Simulation summary

## Ga₂B₅P₆Sb [R3m, #160], neutral V_Ga center (4-fold site), supercell size: 42 atoms, reference: pure elements
r²SCAN+D3(BJ)-ATM+SOC results
remark: doubtful: it includes the strain energy of another functional's geometry
formation energy: 2.26 eV